Task: estimate the SevenNet-0+D3(BJ) (machine-learned potential) result for Li3AlAs2Mo2O14 [P-1] (+2.4% uniaxial strain along [001]).
Answer: total energy per atom referenced to zero strain 1.833 meV/atom and uniaxial stress (+ tensile, − compressive) 1.845 GPa

Q: What does PBE give for a sheet of HfPt2SSe5 (-1% uniaxial strain along a shortest lattice vector)?
A: The total energy per atom referenced to zero strain is 0.987 meV/atom and the in-plane uniaxial stress (+ tensile, − compressive) is -0.735 N/m.